Calculated properties

Within GGA-PBEsol, the C_S defect (site 4 of 5) in ZnS in No. 8 (1 out of 20) (remark: doubtful: the moment doesn't fit the electron count, so bands are partly filled on this k-mesh) is found to have a total spin magnetic moment of the cell of 1.556 Bohr magnetons and a maximum atom-resolved spin moment of 0.513 Bohr magnetons.